Simulation summary

1. NiGa2P3 (Cm, No. 8): AM05 (remark: doubtful: it includes the strain energy of another functional's geometry) E_form -0.2 eV/atom
2. YZrSbO6 (P312, No. 149): RPA@r²SCAN (remark: doubtful: it includes the strain energy of another functional's geometry) E_form -2.9 eV/atom